PET-OMAD-S (machine-learned potential) run on WSiC2 (space group P63mc), Bi at the Si position, sublattice concentration 1/8 finished: substitution energy = 4.10 eV
PET-OMat-S+D3(BJ) (machine-learned potential) run on HfZrSnSe6 (space group P312) finished: elastic constant C44 = 14.22 GPa, Poisson's ratio (Hill average) = 0.260